DFT results

At the GGA-PBE level, the nickel gallium carbide Ni₉Ga₃C (No. 123) shows an E_form of -0.23 eV/atom.

According to GGA-PBEsol, the rubidium tantalum niobium oxide Rb₂TaNbO₆ (No. 225) has a density ρ of 6.876 g/cm^3, a mean NN distance of 2.180 Å, a unit-cell parameter a of 8.054 Å and a mean bond length between the Rb site and its 12 nearest neighbours of 2.847 Å.

At the PBE0@PBE level, Na₂ClF (No. 123) shows a computed smallest direct gap of 7.937 eV.

According to MACE-MPA-0 (machine-learned potential), the lanthanum oxide La₂O₃ (No. 167) has an energy per atom referenced to the Ia-3 structure of 65.36 meV atom⁻¹.